According to r2SCAN+rVV10, a free-standing (101) film of 5 cation layers cut from tetragonal (P42/nmc) ZrO2 (indexed on a 3.6 × 3.6 × 5.2 Å cell, with 1 × (O replaced by 2 F) on each face per 45 Å² cell) (remark: not checked against measurements; the k-mesh can miss a band edge) has an EA (bulk band edge, mean of both faces) of 3.78 eV.

At the one-shot HSE06 on r2SCAN+rVV10 orbitals and geometries level, a slab model of the antipolar orthorhombic Pbca HfO2 (001) surface (free-standing, 6 cation layers) (indexed on a 10.0 × 5.2 × 5.0 Å cell, with 2 × (O replaced by NH) on each face per 52 Å² cell) (remark: not checked against measurements; sensitive to the arrangement of H; the k-mesh can miss a band edge) shows an EA (bulk band edge, mean of both faces) of 1.41 eV.